Simulation summary

| compound | space group | system | functional | remark | result |
|---|---|---|---|---|---|
| bare Cu(111) surface | - | reaction Hf(NEtMe)4 → C12H31HfN4* + H* (by C-H scission; Hf(NEtMe)4 = tetrakis(ethylmethylamido)hafnium) at a full inhibitor layer of acetylacetone (enol) (bound by Hacac → C5H7O2* + ½ H2; 2.7 per nm²), in-plane cell area 1.48 nm², pressure of the gas 10 Pa | transition-state theory on r²SCAN+rVV10 | not checked against measurements; the inhibitors move aside, over an unknown barrier; with estimated vibrations | base-10 logarithm of the Arrhenius A factor for reaction from the adsorbed precursor state in s⁻¹ at 250 °C 13.1; log k (base 10, k in s⁻¹) for the surface reaction from the adsorbed state at 250 °C -3.7 |
| mercury niobium fluoride (Hg₃NbF₆) | P3̄1m | after r2SCAN structural relaxation | PBEsol + Boltzmann transport with a constant mean free path | the same calculation in r2SCAN missed its lab check; without dispersion, so weakly bound layers or chains may lie too far apart; the mean Hall coefficient's sign depends on the scattering that is assumed; may not be converged; so anisotropic that a polycrystal's value can lie far from the mean; numerically unsure, as it hardly conducts in one direction | low-field ordinary Hall constant at 295 K for a field applied along the a direction (positive if hole-like) -2.35 ×10⁻¹⁰ m³/C; ordinary Hall coefficient R0 in the low-field limit (T = 295 K, H ∥ c, negative for electrons) -2.15 ×10⁻¹⁰ m³/C; ordinary RH at 295 K (low-field limit, directional average, negative if electron-like) -2.28 ×10⁻¹⁰ m³/C |
| antipolar orthorhombic (Pbca) Hf₀.₅Zr₀.₅O₂ doped with 6.25 cat.% La, charge-compensated by oxygen vacancies on 1.56% of the O sites | - | σ = 0, single SQS configuration, Hf₁₅Zr₁₅La₂O₆₃ | r²SCAN+rVV10 | not checked against measurements | shortest edge length of the pseudo-cubic unit cell 5.041 Å; bpc (apc ≤ bpc ≤ cpc) 5.110 Å; maximum pseudocubic lattice parameter 5.269 Å |
| Si-I | - | substitutional W dopant | r²SCAN with HSE06 band edges | spin-orbit coupling matters here, and is left out; less sure for a partly filled d or f shell; a charge may not be stable | (0/-) acceptor level above the valence band 1.09 eV; (0/-) acceptor level below the conduction band 0.05 eV |